{"compound": "β-Si3N4", "system": "Ti_{i}, charge state +2, total spin 1, approximate point group S6", "method": "PBEsol on HSE06 geometries", "spin population summed over all N atoms [electrons]": 0.18, "spin population summed over all Si atoms [electrons]": 0.14, "spin population summed over all Ti atoms [electrons]": 1.69}